Calculated properties

| crystal | space group | theory | real part ε_1 of the complex permittivity for 633 nm light | imaginary permittivity ε″ at 633 nm |
|---|---|---|---|---|
| cubic Pd₂₁Sr₂As₆ | Fm3̄m, no. 225 | r2SCAN meta-GGA | -4.6 | 18 |
| tetragonal Pd₂RhTi | P4/mmm, no. 123 | r2SCAN meta-GGA | 7.7 | 48 |
| trigonal Ga₂Co₃Ta | P3̄m1, no. 164 | r2SCAN meta-GGA | 13 | 21 |
| tetragonal Li₂B₂₄C | P4̄n2, no. 118 | r2SCAN meta-GGA | 3.5 | 2.6 |
| tetragonal YSr₄Te₅ | I4/m, no. 87 | r2SCAN+rVV10 | 4.8 | 0.42 |
| tetragonal RhNi₃La₂Sb₄ | P4̄m2, no. 115 | r2SCAN meta-GGA | 0.28 | 16 |
| orthorhombic In₃Ir₂Zr₂Y | Amm2, no. 38 | r2SCAN meta-GGA | 0.70 | 22 |
| orthorhombic ZnTa₂Ti₂ | Fmmm, no. 69 | r2SCAN meta-GGA | -1.8 | 14 |
| La2Mg3Rh2 | C2/m | r2SCAN meta-GGA | -0.40 | 21 |
| tetragonal CdCu₂Ca₅ | I4/mcm, no. 140 | r2SCAN meta-GGA | -11 | 8.1 |
| orthorhombic Ga₄NiMg | Cmcm, no. 63 | r2SCAN meta-GGA | -12 | 37 |
| hexagonal Rh₃Ca₅ | P6₃/mcm, no. 193 | r2SCAN meta-GGA | -2.7 | 13 |
| orthorhombic AgSr | Pnma, no. 62 | r2SCAN meta-GGA | -8.3 | 9.2 |
| cubic Ru₂ZrY | Fm3̄m, no. 225 | r2SCAN meta-GGA | 0.91 | 17 |
| Ag2CuSbS4 | I-42m | r2SCAN meta-GGA | 5.3 | 2.6 |
| hexagonal AuPd₂Mg₃Sc₃ | P6̄2m, no. 189 | r2SCAN meta-GGA | -12 | 14 |
| tetragonal ZnIr₃La₂Ge₄ | P4̄m2, no. 115 | r2SCAN meta-GGA | -2.4 | 12 |
| ScMoB2 | Pmc21 | r2SCAN meta-GGA | 10 | 18 |
| Mg2PdPt6 | P42/mnm | r2SCAN meta-GGA | -10 | 33 |
| rhombohedral Ag₄CuS₂ | R3̄m, no. 166 | r2SCAN meta-GGA | 6.9 | 7.1 |
| monoclinic In₂Au₇Sr₂ | C2/m, no. 12 | r2SCAN meta-GGA | -12 | 12 |
| Y4NBr3Cl2 | C2/m | r2SCAN+rVV10 | 2.1 | 5.7 |
| Sb3Te | Cmcm | r2SCAN+rVV10 | -30 | 20 |
| tetragonal Sn₃GaPd₄Y₂ | P4̄m2, no. 115 | r2SCAN meta-GGA | -6.2 | 11 |